DFT results

Crystal  Symmetry  System  Method  Remark  Result
triclinic ReSeTe  P-1  free-standing 2D crystal, 2 layers  HSEsol  -  computed minimum direct energy gap 1.742 eV
tetragonal IrInO<sub>4</sub>  I4<sub>1</sub>md  neutral Ir-on-In antisite defect, 24-atom cell, from the pure elements  SCAN  doubtful: it includes the strain energy of another functional's geometry  E<sub>f</sub> 1.50 eV